Crystal & Method & Density [g/cm³] & Energy above competing phases [meV/atom] & Cohesive energy [eV/atom] & States at Fermi level [per eV per atom] & expt. \\
\hline
stannite-type copper cadmium tin selenide & DFT (r2SCAN) & 5.70 & 5 & 3.23 & 0.00 & density = 5.76 g/cm³ (tetragonal) \\